[LDA] Mn3Ge in Pm-3m, No. 221, all spins aligned parallel: V/N = 11.3 A^3/atom
[HSE06+D3(BJ)] C8H8O2Te2 in P-1, No. 2, P = 1.5 GPa: V/N = 10.4 A^3/atom
[MS-PBEl] Cr3Ni in Pm-3n, +1% biaxial strain in the (001) plane: V/N = 11.1 A^3/atom
[GGA-PBEsol] molybdenum diphosphide in C2/m, No. 12, -1.2% uniaxial strain parallel to [001]: density of states N(E) averaged over approximately E_F ± 0.2 eV = 0.239 states/eV per atom, E(ε) − E(0) = 2.174 meV atom⁻¹, axial stress under uniaxial loading (tensile positive) = -3.841 GPa